Simulation summary

[r²SCAN] Mn4Ni2GeSi (No. 115): imaginary dielectric function ε2 (interband only) at 3 eV = 18, imaginary dielectric function ε2 (interband only) at 5 eV = 9.5
[r2SCAN+rVV10] Ti2PTe2 (No. 166): imaginary dielectric function ε2 (interband only) at 3 eV = 19, imaginary dielectric function ε2 (interband only) at 5 eV = 7.3